Relaxed structures from a DFT study of C on O's site next to Ca on Zr's site in ZrO2 (P21/c); on the O site with 3 Zr at 2.05 to 2.16 Å

They can include metastable forms, forms that only their symmetry keeps from distorting, and reference structures, such as a clean host or a free molecule. Many lattices were held, and may come from another functional. Learned potentials proposed many of the starting structures, and made any amorphous part.

A supercell with the defect (1 C, 1 Ca, 95 O and 47 Zr atoms, charge -2), relaxed in r2SCAN:
144
Lattice="-4.2917 -10.4497 -5.2508 4.2917 -10.4497 5.2508 -11.1685 5.2249 5.2802" pbc="T T T"
Zr -3.418 -10.256 -3.719
O -4.96 -9.091 -2.725
O -4.509 -6.587 -2.511
O -4.406 -11.734 -2.42
O -2.55 -14.753 -1.823
O -2.614 -9.558 -1.814
O -7.806 -9.549 -1.775
O -2.714 -4.558 -1.754
Zr -6.064 -10.669 -1.554
Zr -6.069 -5.439 -1.509
Zr -3.827 -13.28 -1.102
Zr -8.983 -8.053 -1.083
Zr -3.824 -8.067 -1.097
O -2.09 -17.386 -0.8
O -7.25 -12.172 -0.813
O -2.083 -12.178 -0.798
O -12.394 -6.966 -0.798
O -2.065 -7.023 -0.81
O -7.263 -6.931 -0.776
O -0.235 -19.568 -0.074
O -5.414 -14.395 -0.08
O -0.239 -14.393 -0.116
O -10.544 -9.181 -0.09
O -5.404 -9.179 -0.107
O -0.249 -9.187 -0.099
O -0.172 -4.055 -0.146
O -10.555 -3.965 -0.091
O -5.54 -3.994 -0.112
O -10.072 -6.493 0.148
O -4.901 -6.501 0.118
O -4.932 -11.723 0.151
O -3.205 -3.444 0.654
O -3.068 -13.943 0.814
O -8.208 -8.716 0.828
O -3.082 -8.717 0.833
O -13.348 -3.517 0.831
O -8.229 -3.496 0.836
Zr -1.347 -18.058 1.115
Zr -6.493 -12.835 1.117
Zr -1.353 -12.833 1.099
Zr -11.654 -7.622 1.125
Zr -6.478 -7.612 1.118
Zr -1.362 -7.604 1.115
Ca -1.3 -2.468 1.145
Zr -11.632 -2.414 1.139
Zr -6.458 -2.414 1.092
Zr 0.908 -15.501 1.535
Zr -4.267 -15.444 1.539
Zr -9.396 -10.22 1.54
Zr -4.277 -10.232 1.538
Zr 0.909 -5.008 1.533
Zr -4.246 -4.947 1.469
Zr -4.234 0.211 1.535
Zr 0.808 -10.184 1.555
Zr -9.399 -5.011 1.555
O -2.529 -16.521 1.817
O -7.686 -11.33 1.845
O -2.573 -11.337 1.826
O -12.83 -6.107 1.844
O -2.51 -6.06 1.787
O -7.665 -0.902 1.843
O -2.511 -0.722 1.788
O -7.707 -6.15 1.881
O -5.838 -14.315 2.536
O -0.658 -14.316 2.501
O -10.963 -9.111 2.529
O -5.847 -9.101 2.533
O -0.707 -9.102 2.521
O -10.973 -3.903 2.548
O -5.821 -3.879 2.523
O -5.841 1.355 2.533
O -0.581 -3.981 2.626
O -0.276 -11.754 2.718
O -5.333 -1.339 2.741
O -5.342 -17.01 2.763
O -10.48 -11.796 2.763
O -5.361 -11.783 2.777
O -10.503 -6.576 2.781
O -5.358 -6.569 2.753
O -0.194 -6.597 2.754
O -10.481 -1.386 2.779
C 2.443 -12.415 3.174
O -8.635 -14.776 3.44
O -3.511 -14.782 3.441
O -8.626 -9.534 3.447
O -3.464 -4.301 3.39
O -3.524 -9.568 3.458
O 1.646 -9.566 3.486
O -8.633 -4.337 3.455
O -8.618 0.892 3.459
Zr -6.933 -15.902 3.749
Zr -1.753 -5.425 3.73
Zr -6.922 -0.211 3.738
Zr -12.057 -10.659 3.758
Zr -6.916 -10.654 3.767
Zr -1.8 -10.668 3.753
Zr -6.923 -5.474 3.774
Zr -12.079 -5.45 3.756
Zr -12.061 -0.255 3.773
Zr 0.534 -13.284 4.015
Zr -4.675 -2.829 4.142
Zr -9.809 -13.272 4.187
Zr -4.697 -13.284 4.174
Zr -9.826 -8.051 4.2
Zr 0.479 -8.05 4.172
Zr -4.703 -8.038 4.18
Zr -9.831 -2.852 4.19
Zr -9.894 2.41 4.171
O -2.964 -6.954 4.439
O -8.107 -12.167 4.475
O -2.988 -12.168 4.467
O -8.116 -1.734 4.481
O -8.168 -6.886 4.597
O -1.114 -9.169 5.138
O -6.249 -3.956 5.141
O -6.261 -9.186 5.181
O -0.617 -11.716 5.334
O -10.883 4.024 5.308
O -10.918 -11.714 5.396
O -5.778 -11.729 5.4
O -10.929 -6.482 5.42
O -5.775 -6.501 5.376
O -0.631 -6.474 5.376
O -10.918 -1.322 5.423
O -5.775 -1.267 5.38
O -3.912 -3.488 6.045
O -9.069 -8.806 6.069
O -3.913 -8.717 6.08
O 1.185 -8.635 6.105
O -9.042 -3.569 6.1
O -9.08 1.743 6.085
Zr -2.187 -7.621 6.36
Zr -7.339 -2.388 6.37
Zr -7.406 -7.688 6.532
Zr -5.082 -10.243 6.798
Zr -5.095 -5.024 6.754
O -8.519 -11.36 7.086
O -3.347 -6.079 7.058
O -8.534 -0.905 7.102
O -8.693 -6.189 7.28
O -6.627 -9.193 7.8
O -6.67 -3.879 7.765
O -6.075 -6.523 7.948
Zr -7.65 -5.375 9.007
